Calculated properties

Formula  Space group  System  measured  Method  Remark  Work function [eV]
Ba3Sr(110) surface  Fm-3m  6.8-Å-thick slab  -  DFT (PBEsol)  -  2.48
FeCoAs2  Pmn21  (100) surface, 8.5 Å film  -  DFT (PBE)  doubtful  4.49
ZrSnSe2S2  -  atomically thin sheet  -  HSE06 hybrid DFT  doubtful  6.14
HfSeTe  -  atomically thin sheet  -  DFT (PBEsol)  -  4.84
Mg3Zn2O5  C2/m  (100) surface, 4.4 Å film  -  DFT (PBE)  -  5.11
cubic strontium disilicide(001) surface  -  6.6-Å-thick slab  -  PBE+D3(BJ)  -  3.01
CoAl  C2/m  (001) surface, 15.5 Å film  -  DFT (PBEsol)  -  4.45
MnP-type CrP  Pnma  (001) surface, 5.9 Å film  -  DFT-LDA  doubtful  4.93
VSnS2Se2  C2/m  atomically thin sheet, 1-layer-thick film  -  vdW-DF2  -  5.92
PaPt3(0001) surface  P6_3/mmc  10.1-Å-thick slab  -  r²SCAN+SOC  -  4.38
NiSi  Pmmn  (010) surface, 4.9 Å film  NiSi (Pnma): work function 4.84 eV  PW91  -  4.66
AuCuSn2(11-20) surface  P-3m1  6.3-Å-thick slab  -  DFT (PBEsol)  -  4.45